Calculated properties

## Langmuir–Hinshelwood step acac(a) + NH$_{3}$(a) → Hacac(a) + NH$_{2}$(a) over Ir(100), Hacac: acetylacetone (enol), acac: acetylacetonate
rev-vdW-DF2 results
remark: this method missed its lab check
activation barrier from the separately adsorbed reactants: 0.98 eV